Computed values

compound	space group	theory	V/N [Å³ per atom]
YAgSnS3	Pnma	r2SCAN	24
Y2FeNi3Ge4	P-4m2	r2SCAN	16
CsAg2LaBr6	C2/m	r²SCAN+rVV10	37
Ba2AgSn7	P-4m2	r2SCAN	31
CsRh3S5	C2/m	r2SCAN	20
Cs2SrPuO4	P2/m	r2SCAN	20
CaMgAgZn	F-43m	r2SCAN	21
Ti6RhIr	Cmmm	r2SCAN	16